Relaxed structures from a DFT study of SiH3N(CH3)2 adsorbed on Si-terminated TaSi2(10-12) precovered with 7.9 Cl per nm²

They can include metastable forms and reference structures, such as a clean host or a free molecule. Learned potentials proposed many of the starting structures, and made any amorphous part.

A slab (C2Cl12H9NSi61Ta27), relaxed in rev-vdW-DF2 with the first 45 atoms held:
112
Lattice="14.3049 0 0 -4.6427 10.6756 0 0 0 27.5" pbc="T T F"
Si 10.787 1.638 6
Si 6.519 2.264 6.038
Si -0.298 5.197 6
Si 9.74 5.822 6.038
Si 2.923 8.755 6
Si -1.344 9.381 6.038
Si 13.721 0.529 6.488
Si 2.636 4.087 6.488
Si 5.857 7.646 6.488
Ta 8.317 0.564 6.88
Si 4.068 1.101 6.86
Ta 11.538 4.123 6.88
Si 7.289 4.66 6.86
Ta 0.454 7.681 6.88
Si 10.509 8.218 6.86
Ta 0.257 3.004 7.31
Ta 3.478 6.563 7.31
Ta 6.698 10.121 7.31
Ta 1.67 0.107 7.74
Ta 4.891 3.665 7.74
Ta 8.112 7.224 7.74
Si 9.069 3.049 7.759
Si -2.015 6.607 7.759
Si 1.205 10.166 7.759
Si 12.182 1.921 8.132
Si 1.098 5.48 8.132
Si 4.319 9.038 8.132
Si 6.761 2.045 8.581
Si 2.493 2.671 8.62
Si 9.981 5.604 8.581
Si 5.714 6.229 8.62
Si -1.103 9.162 8.581
Si 8.935 9.788 8.62
Si 9.695 0.936 9.069
Si -1.389 4.494 9.069
Si 1.831 8.053 9.069
Si 0.042 1.508 9.442
Si 3.263 5.067 9.442
Si 6.483 8.625 9.442
Ta 4.291 0.971 9.461
Ta 7.512 4.53 9.461
Ta 10.733 8.088 9.461
Ta 10.536 3.411 9.891
Ta -0.548 6.97 9.891
Ta 2.672 10.528 9.891
Ta 11.944 0.521 10.32
Si 5.037 3.446 10.319
Ta 0.87 4.069 10.328
Si 8.262 7.025 10.327
Ta 4.088 7.646 10.274
Si -2.841 10.571 10.278
Si 8.185 2.317 10.647
Si 11.396 5.859 10.706
Si 0.325 9.433 10.675
Si 2.813 2.496 11.139
Si 1.728 6.612 11.135
Si 12.78 3.112 11.154
Si 5.929 6.064 11.228
Si 9.095 9.572 11.222
Si 4.911 10.227 11.191
Si 5.655 1.369 11.664
Si -2.159 8.463 11.695
Si 8.931 4.924 11.824
Ta 0.369 1.458 12.013
Ta 6.673 8.544 12.002
Ta 3.533 4.938 12.065
Si -0.678 5.469 12.138
Si 10.228 1.963 12.2
Si 2.461 9.022 12.177
Ta 3.273 0.214 12.319
Ta 6.593 3.827 12.282
Ta 9.781 7.37 12.363
Ta 7.857 0.896 12.782
Ta 0.106 7.947 12.787
Si 12.314 0.995 12.902
Si 4.266 7.419 12.857
Si 1.149 3.935 12.955
Ta 11.205 4.419 12.95
Si -3.669 9.866 13.067
Si 7.426 6.35 13.262
Si -2.219 6.746 13.439
Si 0.81 10.337 13.525
Si 2.683 2.217 13.688
Si 8.721 3.201 13.741
Si -0.98 3.056 13.833
Si 1.954 6.375 13.762
Si 4.494 9.568 13.823
Cl 4.954 4.152 14.062
Cl 7.156 9.948 14.204
Cl 9.958 8.633 14.748
Cl 6.541 0.721 15.053
Cl -1.103 7.534 15.099
Cl 11.196 4.738 15.375
Cl 7.241 6.401 15.353
Cl -0.724 2.382 15.81
Cl 2.72 2.475 15.764
Cl 8.543 3.175 15.826
Cl 2.267 6.068 15.817
Cl 4.44 9.092 15.87
H -0.781 10.261 16.075
H -4.278 10.242 17.243
H 10.851 7.734 17.402
Si -0.898 10.033 17.56
H 0.083 8.972 17.932
H 1.386 0.775 18.064
N -2.457 9.499 18.076
C -3.593 10.405 18.1
H 4.053 0.662 18.216
C -2.812 8.099 18.229
H -1.911 7.472 18.259
H -4.181 10.263 19.024
H -3.37 7.945 19.17

A slab (Cl12Si60Ta27), relaxed in rev-vdW-DF2 with the first 45 atoms held:
99
Lattice="14.3049 0 0 -4.6427 10.6756 0 0 0 27.5" pbc="T T F"
Si 10.787 1.638 6
Si 6.519 2.264 6.038
Si -0.298 5.197 6
Si 9.74 5.822 6.038
Si 2.923 8.755 6
Si -1.344 9.381 6.038
Si 13.721 0.529 6.488
Si 2.636 4.087 6.488
Si 5.857 7.646 6.488
Ta 8.317 0.564 6.88
Si 4.068 1.101 6.86
Ta 11.538 4.123 6.88
Si 7.289 4.66 6.86
Ta 0.454 7.681 6.88
Si 10.509 8.218 6.86
Ta 0.257 3.004 7.31
Ta 3.478 6.563 7.31
Ta 6.698 10.121 7.31
Ta 1.67 0.107 7.74
Ta 4.891 3.665 7.74
Ta 8.112 7.224 7.74
Si 9.069 3.049 7.759
Si -2.015 6.607 7.759
Si 1.205 10.166 7.759
Si 12.182 1.921 8.132
Si 1.098 5.48 8.132
Si 4.319 9.038 8.132
Si 6.761 2.045 8.581
Si 2.493 2.671 8.62
Si 9.981 5.604 8.581
Si 5.714 6.229 8.62
Si -1.103 9.162 8.581
Si 8.935 9.788 8.62
Si 9.695 0.936 9.069
Si -1.389 4.494 9.069
Si 1.831 8.053 9.069
Si 0.042 1.508 9.442
Si 3.263 5.067 9.442
Si 6.483 8.625 9.442
Ta 4.291 0.971 9.461
Ta 7.512 4.53 9.461
Ta 10.733 8.088 9.461
Ta 10.536 3.411 9.891
Ta -0.548 6.97 9.891
Ta 2.672 10.528 9.891
Ta 11.951 0.503 10.295
Si 5.033 3.434 10.305
Ta 4.092 7.653 10.257
Si -2.812 10.564 10.323
Ta 0.868 4.08 10.37
Si 8.304 7.038 10.35
Si 8.159 2.328 10.702
Si 11.423 5.861 10.709
Si 0.31 9.438 10.686
Si 1.706 6.621 11.122
Si 4.899 10.21 11.136
Si 2.718 2.417 11.174
Si 5.862 5.997 11.182
Si 12.767 3.079 11.323
Si 9.139 9.529 11.288
Si 8.847 4.923 11.667
Si 5.656 1.362 11.77
Si -2.239 8.481 11.792
Ta 0.271 1.395 11.988
Ta 3.487 4.959 11.968
Ta 6.657 8.534 11.97
Si 10.42 1.893 12.087
Si -0.677 5.433 12.084
Si 2.532 8.984 12.143
Ta 3.316 0.215 12.424
Ta 6.484 3.819 12.383
Ta 9.73 7.277 12.606
Ta 7.927 0.803 12.837
Ta 11.047 4.456 12.842
Si 4.361 7.501 12.841
Ta 0.12 7.938 12.781
Si 11.956 0.268 12.954
Si 1.387 3.709 13.038
Si 7.273 6.34 13.116
Si 4.097 2.781 13.3
Si -3.66 10.026 13.29
Si 8.813 3.119 13.389
Si -2.136 6.69 13.465
Si 0.951 10.25 13.501
Si 2.224 6.629 13.75
Si 5.093 9.834 13.767
Si 13.419 1.691 14.223
Cl 6.337 5.162 14.702
Cl 9.55 8.748 14.728
Cl 9.662 5.546 14.78
Cl 11.972 3.247 14.896
Cl -2.102 10.628 14.883
Cl 0.741 4.217 15.019
Cl 6.74 0.416 15.136
Cl -0.992 7.478 15.12
Cl 4.08 2.781 15.409
Cl 2.799 6.688 15.784
Cl 5.513 9.391 15.785
Cl 13.794 1.039 16.156
